bare Ru(0001) versus amorphous HfO2 with 6.7 OH per nm², initial uptake of tricarbonyl(trimethylenemethane)ruthenium after the inhibitor acetylacetone (enol) (100 Pa; a layer with a one-molecule gap in each cell wherever it stays), precursor at 10 Pa by transition-state theory on optB88-vdW//r2SCAN+rVV10 (no better than guessing on published processes) (remark: r2SCAN+rVV10 missed its lab check on sticking probabilities; first steps on ideal surfaces, not a film's selectivity; one patch of a glass that a learned potential made; this approach missed its lab check on selectivity; uptake on HfO2 may be too high; uptake on Ru(0001) is rough) => log10 of the uptake rate on Ru(0001) over that on HfO2 (350 °C) 15.5